Computed values

Crystal, Symmetry, System, Method, Remark, Result
HgC2NH2I2, P-1, -, r2SCAN + spin-orbit coupling, -, hole-band spin splitting 0.00 meV; valence-band spin-splitting strength αv 0.00 eV Å; energy separation of the spin-split conduction bands 0.00 meV; spin-splitting parameter α of the conduction band 0.00 eV Å
PuTlCsO4, Imma, -, r2SCAN+U, -, calculated direct gap Eg^dir 1.41 eV; calculated band-gap energy (incl. SOC) 1.25 eV
Sn3In3Au4, Cm, 119Sn Mössbauer resonance, r2SCAN meta-GGA, -, site-averaged isomer shift δIS (CaSnO3 or SnO2 reference) 2.46 mm/s
PaLa2Rb2S6, C2/m, -, r2SCAN+rVV10 shifted to the HSE06 gap, -, zero-frequency electronic refractive index 2.08; high-frequency dielectric constant 4.32; index of refraction at 589 nm 2.48; long-wavelength birefringence 0.178; birefringence at 589 nm 0.614; threshold energy for direct absorption of 1 per micrometer 2.06 eV
Hf2CoAl3, P63/mmc, -, r2SCAN meta-GGA, -, average interband ε₂ between 800 and 2500 nm 38
AuCs2H, Cmcm, -, r2SCAN+rVV10, -, Pugh's ductility index (B/G) 2.09; longitudinal elastic wave velocity (vl) 1.97 km s⁻¹; transverse acoustic velocity 1.07 km s⁻¹; Debye-averaged speed of sound 1.19 km s⁻¹; θD 107 K; minimum phonon thermal conductivity 0.21 W/m-K
PtY2BaO5, P4/mbm, -, r2SCAN meta-GGA, -, electron density-of-states effective mass 6.5 m_0; NC (300 K) 4.2e+20 cm⁻³; energy distance from the lowest conduction band to the next 0.00 eV; effective mass of a hole (m*h) 2.7 m_0; hole density-of-states effective mass 5.9 m_0; effective density of states in the valence band at 300 K 3.6e+20 cm⁻³
Mo6AgTe6, C2/m, -, r2SCAN+rVV10, -, plasma energy 1.39 eV; RMS Fermi velocity 2.50 ×10⁵ m/s; ρ·λ 69.6 ×10⁻¹⁶ Ω m²; lowest Drude plasma frequency 0.69 eV; largest principal value of ωp 1.68 eV; ρλ along the most favorable axis 46.4 ×10⁻¹⁶ Ω m²
InNiTh, P-62m, -, r2SCAN meta-GGA, "metallic, and in good metals electrons carry most of the heat", electronic thermal conductivity from the Wiedemann–Franz law at 300 K 13 W/m-K; Pugh's ductility index (B/G) 2.57; longitudinal elastic wave velocity (vl) 3.86 km s⁻¹; transverse acoustic velocity 1.96 km s⁻¹; Debye-averaged speed of sound 2.19 km s⁻¹; θD 235 K; minimum phonon thermal conductivity 0.56 W/m-K
ordered Hg0.5Zn0.5Te, Pmn2_1, -, r2SCAN+rVV10, -, mean Bader charge on mercury atoms 0.17 e; mean Bader charge on zinc atoms 0.61 e; mean Bader charge on tellurium atoms -0.39 e
IrNi3Sc4, Pmmm, -, r2SCAN meta-GGA, -, average QTAIM atomic volume of Sc 10.5 Å^3; average QTAIM atomic volume of Ni 20.0 Å^3; average QTAIM atomic volume of Ir 25.3 Å^3
Co3S8, R-3, -, r2SCAN meta-GGA, -, plasma energy 1.37 eV; RMS Fermi velocity 2.50 ×10⁵ m/s; ρ·λ 70.8 ×10⁻¹⁶ Ω m²; lowest Drude plasma frequency 1.11 eV; largest principal value of ωp 1.49 eV; ρλ along the most favorable axis 61.4 ×10⁻¹⁶ Ω m²
Zn4Pt5Mn, P4/mmm, -, r2SCAN meta-GGA, -, density of states at the Fermi level with spin-orbit coupling 0.25 per eV per atom; cohesive energy with SOC 4.11 eV atom⁻¹
UCuBa2S5, Cmc2_1, -, r2SCAN+rVV10, -, effective hole mass parallel to a 0.99 m_0; hole effective mass along the c axis 1.0 m_0
G-phase Co16Zr6Ge7, -, -, r2SCAN meta-GGA, -, shear modulus G 102 GPa; Young's modulus E 256 GPa; negative ratio of transverse to axial strain 0.26; mass density 8.56 g/cm³; bulk modulus B 175 GPa; universal anisotropy index A^U 0.01
PdV2Ti2, I4/mmm, -, r2SCAN meta-GGA, -, σ_abs/V for a small spherical nanoparticle in water at λ = 400–700 nm 13 μm²/μm³; σ_abs/V for a small spherical nanoparticle in water at λ = 700–1350 nm 3.5 μm²/μm³